Task: estimate the r²SCAN+rVV10 result for rhombohedral CdHgSeS(011̄8) surface (R3m).
Answer: E_vac − E_VBM (semilocal DFT) 5.62 eV and χ (semilocal DFT) 5.45 eV

Task: estimate the DFT (r2SCAN) result for orthorhombic GaSrP(001) surface (Pnma).
Answer: surface energy γ 0.3 J m-2

Q: What does DFT (r2SCAN) give for orthorhombic TlF₃(110) surface (Immm)?
A: The surface energy γ is 0.2 J m-2.

Q: What does DFT (r2SCAN) give for orthorhombic Nb₂Ni₄O₉ (Pbcn)?
A: The D_calc is 5.96 g/cm3, the decomposition energy (negative if stable) is 10 meV atom⁻¹ and the cohesive energy per atom is 5.79 eV per atom.

Q: What does r²SCAN+U give for tetragonal NiZnGeO₄ (P4₁22)?
A: The D_calc is 6.09 g/cm3 and the decomposition energy (negative if stable) is 48 meV atom⁻¹.

Task: estimate the DFT (r2SCAN) result for schafarzikite-type MnSb₂O₄.
Answer: E_form -1.6 eV per atom

Q: What does DFT (r2SCAN) give for TiPd4Zn3 (I4/mmm)?
A: The magnetic moment per atom is 0.0 Bohr magnetons per atom.

Q: What does DFT (r2SCAN) give for hexagonal AlAg₅(0001) surface (P6̄2m) (remark: on the Ag side of (0001), next to Ag)?
A: The dissociative adsorption barrier of gas-phase H₂ (r2SCAN) is 1.067 eV, the r2SCAN final-state (FS) energy of H₂ split into neighbouring adsorbates is 0.46 eV and the ETS(H₂ dissociation, r²SCAN) is 1.07 eV.

Q: What does r²SCAN+rVV10 give for orthorhombic CuPtBa₂ (Amm2)?
A: The magnetic moment per atom is 0.0 Bohr magnetons per atom.

Task: estimate the DFT (r2SCAN) result for orthorhombic GaNb₄C₂ (Cmcm).
Answer: modulus of rigidity (G) 108 GPa and Young's modulus (Y) 279 GPa

Q: What does r²SCAN+rVV10 give for monoclinic InRb₂Ge₄As₇ (Cm)?
A: The mean atomic volume is 28 Å3/atom.

Q: What does DFT (r2SCAN) give for tetragonal GaCoMn (I4mm)?
A: The E_form is -0.3 eV per atom.

Q: What does DFT (r2SCAN) give for monoclinic Al₆RhFe₅ (P2/m)?
A: The incompressibility is 134 GPa.

Q: What does DFT (r2SCAN) give for tetragonal Al₄Ru(210) surface (P4̄2₁c)?
A: The surface energy γ is 1.5 J m-2.

Task: estimate the DFT (PBEsol) result for hexagonal V₆₄Si₃₁C₃₂Sb (P6̄m2).
Answer: D_calc 5.43 g/cm3, decomposition energy (negative if stable) 25 meV atom⁻¹ and electronic density of states at the Fermi level N(EF) 0.64 per eV per atom

Q: What does DFT (r2SCAN) give for the (001) surface of NiPdSi2 (P21/m) (no spin)?
A: The surface energy γ is 1.5 J m-2.

Experiment gives Ti (hcp, P63/mmc) a work function of 4.33 eV.
Q: What does DFT (r2SCAN) give for cubic Ti(520) surface (P4₁32)?
A: The electron work function is 3.6 eV.

Q: What does r²SCAN+U give for hexagonal perovskite NiBaO₃?
A: The Wulff shape elongation is 2.43, the flatness of the minimum-surface-energy crystal shape is 1, the relative area of the most exposed facet family in the Wulff construction is 71 %, the average surface energy γ_avg of the Wulff particle is 0.89 J m-2, the energy of formation for a particle 5 nanometres in size is -1.771 eV per atom and the sphericity (Wulff construction) is 0.85.

Task: estimate the hybrid DFT (HSE06) result for monoclinic Al₃InN₄ (Cm).
Answer: computed band-gap energy 3.5 eV

Q: What does r²SCAN+rVV10 give for tetragonal ScLa₂Si₂(201) surface (P4/mbm)?
A: The surface energy γ is 1.3 J m-2.

Q: What does r²SCAN+U give for Zn4Cr3Mo(P2O7)4 (P1)?
A: The E_form is -2.3 eV per atom.

Task: estimate the DFT (r2SCAN) result for rhombohedral TaTmC₂ (R3̄m).
Answer: D_calc 12.20 g/cm3, decomposition energy (negative if stable) -75 meV atom⁻¹ and electronic density of states at the Fermi level N(EF) 0.13 per eV per atom

Task: estimate the DFT (r2SCAN) result for Pr12Ni6Ga (Im-3).
Answer: modulus of rigidity (G) 16 GPa and Young's modulus (Y) 44 GPa

Q: What does r²SCAN+rVV10 give for orthorhombic Ge₂SiS₆ (Ibam)?
A: The magnetic moment per atom is 0.0 Bohr magnetons per atom.